Simulation summary

CHOH on CO-precovered Rh(211) (9.4 CO/nm²), in-plane cell area 1.07 nm² by rev-vdW-DF2 => net charge of the adsorbed species by Bader analysis 0.14 e, work function shift upon adsorption -0.10 eV, wavenumber of the stiffest harmonic adsorbate mode 3400 cm^-1
(CH3)2NH adsorbed on the clean Ru(10-10) surface, molecular adsorption, coverage 1.09 nm⁻² by r²SCAN+rVV10 => net charge of the adsorbed species by Bader partitioning 0.12 e, Δφ upon adsorption -1.16 eV
MoO2F2 on Si-precovered Mo(110) (10.7 Si/nm²), in-plane cell area 1.12 nm² by rev-vdW-DF2 (remark: the surface itself rearranges; an adsorbed state may be short-lived) => net charge of the adsorbed species by Bader analysis -1.91 e, work function shift upon adsorption 0.45 eV, wavenumber of the stiffest harmonic adsorbate mode 666 cm^-1
atomic H adsorbed on Si-terminated tetragonal WSi2(112) precovered with 14.5 F per nm², 1.24 nm² cell by rev-vdW-DF2 (remark: the surface itself rearranges; the layer rearranges into a lower form than its reference; the layer has a lower arrangement that the search missed; may include a further rebuilding of the surface) => net charge of the adsorbed species by Bader analysis -0.53 e, work function shift upon adsorption 0.01 eV, wavenumber of the stiffest harmonic adsorbate mode 1459 cm^-1
BH3 on B-precovered Ir(211) (3.7 B/nm²), in-plane cell area 1.09 nm² by rev-vdW-DF2 (remark: a bond is so stretched that an adsorbate may be little more than its pieces; an adsorbed state may be short-lived) => net charge of the adsorbed species by Bader analysis 0.10 e, work function shift upon adsorption -0.17 eV, wavenumber of the stiffest harmonic adsorbate mode 2539 cm^-1